Q: What does r2SCAN+rVV10 give for a C atom (bonded to 3 H and N; C-N 1.49 Å) of intact adsorbed Hf(NEtMe)4 on amorphous SiO2 with a surface fluorine density of 4.1 nm⁻² (areal coverage of 0.69 per square nanometer) (remark: one small patch, and a learned potential made the glass; the surface is metastable, as it has a lower form)?
A: The bonded C–H distance is 1.09 Å and the height along the surface normal, measured from the adsorbate-free slab's topmost heavy atom is 0.6 Å.

Q: What does r2SCAN+rVV10 give for a C atom (in C4H11O3P; bonded to 3 H and C) of reacted BuPO3H2 (bonded to the surface, from which Cl came loose) on Si(100)-(2×1), with one Cl on each dimer atom (coverage 0.42 per nm²) (remark: other products may be lower)?
A: The bonded C–H distance is 1.09 Å, the bond distance R(C–C) is 1.52 Å and the height along the surface normal, measured from the adsorbate-free slab's topmost heavy atom is 3.4 Å.

Task: estimate the r2SCAN+rVV10 result for a C atom (bonded to H and 2 C; one of 5 alike) of intact adsorbed aniline on Al2O3(1-102) (α phase, hydroxylated, terminal OH: 4.1 nm⁻², bridging OH: 4.1 nm⁻²) (areal coverage of 0.82 per square nanometer).
Answer: bonded C–H distance 1.08 Å, bond distance R(C–C) 1.39 Å and height along the surface normal, measured from the adsorbate-free slab's topmost heavy atom 1.9 Å